Computed values

formula	symmetry	case	functional	remark	result
BaSrZr2O6	P4/mmm	+3.6% biaxial strain in the (001) plane, other dimensions held	r2SCAN	doubtful	orientationally averaged effective hole mass (harmonic average) 1.366 m₀
rhombohedral ordered Cd0.6Zn0.4Se	R3m	+1.5% biaxial strain in the (11-20) plane, other dimensions held	r2SCAN	-	orientationally averaged effective hole mass (harmonic average) 0.283 m₀; strain-induced change in total energy 4.200 meV per atom; avg. in-plane stress (+ = tension) 1.848 GPa
trigonal Sn2HfS6	P-3m1	-	LDA	doubtful	orientationally averaged effective hole mass (harmonic average) 0.799 m₀
alpha-beryllium chloride	Ibam	+1% biaxial strain in the (100) plane	LDA	-	orientationally averaged effective hole mass (harmonic average) 2.977 m₀
triclinic TiGeSi2N4O2	P1	+2% uniaxial strain along [010]	LDA	-	orientationally averaged effective hole mass (harmonic average) 2.441 m₀
monoclinic ordered Si0.5Ge0.5	C2/c	at 0.5 GPa	PBEsol	-	orientationally averaged effective hole mass (harmonic average) 0.149 m₀
Cd3STe2	Cm	+2.4% biaxial strain in the (001) plane	r2SCAN	-	orientationally averaged effective hole mass (harmonic average) 0.237 m₀; strain-induced change in total energy 7.603 meV per atom; avg. in-plane stress (+ = tension) 1.712 GPa
orthorhombic ordered Sn0.5Ge0.5S	Pmn2_1	-	LDA	-	orientationally averaged effective hole mass (harmonic average) 0.307 m₀
ScInN2	R-3m	-	mBJ	-	orientationally averaged effective hole mass (harmonic average) 0.488 m₀
BaPbTi2O6	I4mm	+0.8% biaxial strain in the (001) plane	PBEsol	-	orientationally averaged effective hole mass (harmonic average) 0.907 m₀; strain-induced change in total energy 1.088 meV per atom; avg. in-plane stress (+ = tension) 1.855 GPa
orthorhombic Si2GeO6	C222	+2% biaxial strain in the (001) plane	PBE	doubtful	orientationally averaged effective hole mass (harmonic average) 2.857 m₀; strain-induced change in total energy 4.059 meV per atom
trigonal MgZn5S4Te2	P3m1	+4.5% biaxial strain in the (0001) plane	GLLB-SC	-	orientationally averaged effective hole mass (harmonic average) 0.405 m₀
MgZn3Sn2Si2N8	C2	+1.2% uniaxial strain along [100]	PBE	-	orientationally averaged effective hole mass (harmonic average) 1.169 m₀; strain-induced change in total energy 1.047 meV per atom; longitudinal stress in uniaxial tension (+) or compression (−) 2.361 GPa
cubic bismuth oxide	Fd-3m	-	r²SCAN+D3(BJ)	-	orientationally averaged effective hole mass (harmonic average) 3.230 m₀
rhombohedral ordered Sn0.2Si0.8C	R3m	+1.6% uniaxial strain along [0001], other dimensions held	PBE	-	orientationally averaged effective hole mass (harmonic average) 0.596 m₀; strain-induced change in total energy 4.222 meV per atom; longitudinal stress in uniaxial tension (+) or compression (−) 7.302 GPa
orthorhombic scandium niobate	Pmc2_1	-	PBE	doubtful	orientationally averaged effective hole mass (harmonic average) 3.810 m₀